Simulation summary

W/1T-PtSe₂ monolayer with one upper-face Se monovacancy (one W atom, no substrate), in its adsorbed configuration, reached from the upper face by r²SCAN+rVV10 (remark: this method missed its lab check) => vertical displacement from the sheet midplane, upward positive 1.14 angstrom
Ti single atom on suspended monolayer h-BN with a single V_N defect, transition-state structure for through-plane migration across the sheet by r²SCAN+rVV10 => vertical displacement from the sheet midplane, upward positive 0.00 angstrom, electrons lost by Ti according to Bader charge analysis 1.51 e, Hirshfeld moment on Ti 0.38 μ_B, spin moment of the whole cell (N↑ − N↓) 1 μ_B, minimum Ti–N separation 1.90 angstrom, minimum Ti–B separation 1.95 angstrom
Al/1T-PtS₂ monolayer with one upper-face S monovacancy (one Al atom, no substrate), adsorbed from below by r²SCAN+rVV10 (remark: this method missed its lab check) => vertical displacement from the sheet midplane, upward positive -2.32 angstrom
Mg/1T-TiS₂ monolayer with one upper-face S monovacancy (one Mg atom, no substrate), in its adsorbed configuration, reached from the upper face by r²SCAN+rVV10 (remark: this method missed its lab check) => vertical displacement from the sheet midplane, upward positive 2.05 angstrom
Pb adatom on a free-standing 1H-MoS₂ monolayer with a nearest-neighbour S divacancy in the top layer, in its adsorbed configuration, reached from the upper face by r²SCAN+rVV10 (remark: this method missed its lab check) => vertical displacement from the sheet midplane, upward positive 2.45 angstrom
Ru/1T-SnS₂ monolayer with one upper-face S monovacancy (one Ru atom, no substrate), adsorbed from below by r²SCAN+rVV10 (remark: this method missed its lab check) => vertical displacement from the sheet midplane, upward positive -2.04 angstrom
Bi adatom on a free-standing 1H-WS₂ monolayer with a nearest-neighbour S divacancy in the top layer, adsorbed from below by r²SCAN+rVV10 (remark: this method missed its lab check) => vertical displacement from the sheet midplane, upward positive -4.71 angstrom
single Sn atom on S-deficient freestanding monolayer 1H-WS₂, one S atom removed from the top surface, transition-state structure for through-plane migration across the sheet by r²SCAN+rVV10 => vertical displacement from the sheet midplane, upward positive -1.27 angstrom, electrons lost by Sn according to Bader charge analysis 0.72 e, Hirshfeld moment on Sn 0.02 μ_B, spin moment of the whole cell (N↑ − N↓) 0 μ_B, minimum Sn–S separation 2.23 angstrom, minimum Sn–W separation 2.45 angstrom
one He atom on free-standing monolayer h-BN with a ten-atom hole (two fused rings) whose 8 rim atoms each carry one H, the relaxed defect's two sides differ, and one is called the upper, in its physisorption well on the upper side by r²SCAN+rVV10 => height above the sheet's mid-plane 1.98 Å, distance to the centre of the defect measured parallel to the sheet 0.68 angstrom, atoms-in-molecules (Bader) charge of the helium atom -0.01 e, smallest separation between the guest helium and any hydrogen atom of the host sheet 2.83 angstrom, smallest separation between the guest helium and any nitrogen atom of the host sheet 3.37 angstrom, smallest separation between the guest helium and any boron atom of the host sheet 3.65 angstrom
isolated Ru atom on defective free-standing ML GaS (one V_S, upper face), in its adsorbed configuration, reached from the upper face by r²SCAN+rVV10 (remark: this method missed its lab check) => vertical displacement from the sheet midplane, upward positive 2.70 angstrom
single Fe atom on S-deficient freestanding monolayer 1H-MoS₂, one S atom removed from the top surface, adsorbed from below by r²SCAN+rVV10 (remark: this method missed its lab check) => vertical displacement from the sheet midplane, upward positive -2.83 angstrom
one Ga adatom on free-standing monolayer h-BN carrying a single Stone-Wales defect, adsorbed from below by r²SCAN+rVV10 (remark: this method missed its lab check; the atom heals the defect) => vertical displacement from the sheet midplane, upward positive -2.39 angstrom
single P atom on freestanding 1L h-BN with one V_N defect, the relaxed defect's two sides differ, and one is called the upper, where it lands from below by r²SCAN+rVV10 => height above the sheet's mid-plane -1.29 Å, atoms-in-molecules (Bader) charge of the phosphorus atom -0.46 e, magnetic moment in the PAW sphere of P 0.00 μB, smallest separation between the guest phosphorus and any boron atom of the host sheet 1.88 angstrom, maximum displacement d_max of any atom in the sheet 0.87 angstrom, magnetic moment from the integrated net spin density 0.00 μ_B
one Ni atom on free-standing monolayer h-BN with a 21.8° tilt boundary of pentagons and heptagons, with B-B bonds, at the transition state for passing through by r²SCAN+rVV10 => vertical displacement from the sheet midplane, upward positive -0.50 angstrom, electrons lost by Ni according to Bader charge analysis 0.22 e, Hirshfeld moment on Ni 0.00 μ_B, spin moment of the whole cell (N↑ − N↓) 0 μ_B, minimum Ni–N separation 1.77 angstrom, minimum Ni–B separation 1.84 angstrom
Na single atom on a free-standing 1H-TaS₂ monolayer with a single O-for-S substitution in the top S layer, adsorbed from below by rev-vdW-DF2 (remark: the same calculation in r2SCAN+rVV10 missed its lab check) => vertical displacement from the sheet midplane, upward positive -3.53 angstrom
Na adatom on free-standing 1L 1H-WSe₂ with a V_W + 3V_Se defect complex of adjacent sites, cut from the upper face, transition-state structure for through-plane migration across the sheet by r²SCAN+rVV10 => vertical displacement from the sheet midplane, upward positive -0.57 angstrom, electrons lost by Na according to Bader charge analysis 0.81 e, Hirshfeld moment on Na 0.01 μ_B, spin moment of the whole cell (N↑ − N↓) 1 μ_B, minimum Na–Se separation 2.63 angstrom, minimum Na–W separation 3.17 angstrom
Rh/1T-ZrS₂ monolayer with one upper-face S monovacancy (one Rh atom, no substrate), in its adsorbed configuration, reached from the upper face by r²SCAN+rVV10 (remark: this method missed its lab check) => vertical displacement from the sheet midplane, upward positive 1.77 angstrom
isolated Ta atom on defective free-standing ML InSe (one V_Se, upper face), adsorbed from below by r²SCAN+rVV10 (remark: this method missed its lab check) => vertical displacement from the sheet midplane, upward positive -2.91 angstrom
Ta single atom on a free-standing 1H-MoS₂ monolayer with a single O-for-S substitution in the top S layer, most stable binding configuration by r²SCAN+rVV10 (remark: a lower state that displaces an atom of the sheet isn't counted) => vertical displacement from the sheet midplane, upward positive 1.58 angstrom, electrons lost by Ta according to Bader charge analysis 1.62 e, Hirshfeld moment on Ta 0.03 μ_B, spin moment of the whole cell (N↑ − N↓) 1 μ_B, minimum Ta–O separation 1.92 angstrom, minimum Ta–S separation 2.34 angstrom
Sb single atom on suspended monolayer h-BN with a single V_N defect, in its adsorbed configuration, reached from the upper face by r²SCAN+rVV10 (remark: this method missed its lab check) => vertical displacement from the sheet midplane, upward positive 1.84 angstrom
Sn adatom on a free-standing 1H-WSe₂ monolayer with a nearest-neighbour Se divacancy in the top layer, transition-state structure for through-plane migration across the sheet by r²SCAN+rVV10 => vertical displacement from the sheet midplane, upward positive -1.68 angstrom, electrons lost by Sn according to Bader charge analysis 0.76 e, Hirshfeld moment on Sn 0.00 μ_B, spin moment of the whole cell (N↑ − N↓) 0 μ_B, minimum Sn–Se separation 2.40 angstrom, minimum Sn–W separation 2.59 angstrom
one Li atom on free-standing monolayer 1H-MoS2 with one S vacancy in the upper face, at 2% biaxial tension, where it lands from below by r²SCAN+rVV10 (remark: this method missed its lab check) => vertical displacement from the sheet midplane, upward positive -2.99 angstrom
Mo single atom on a free-standing 1H-MoSe₂ monolayer with a single O-for-Se substitution in the top Se layer, transition-state structure for through-plane migration across the sheet by r²SCAN+rVV10 => vertical displacement from the sheet midplane, upward positive -2.47 angstrom, electrons lost by Mo according to Bader charge analysis 0.74 e, Hirshfeld moment on Mo 1.80 μ_B, spin moment of the whole cell (N↑ − N↓) 2 μ_B, minimum Mo–Se separation 2.37 angstrom, shortest Mo–Mo interatomic distance 2.56 angstrom
one Ca atom on free-standing monolayer h-BN with a 21.8° tilt boundary of pentagons and heptagons, with B-B bonds, where it lands from above by r²SCAN+rVV10 (remark: this method missed its lab check) => vertical displacement from the sheet midplane, upward positive 2.53 angstrom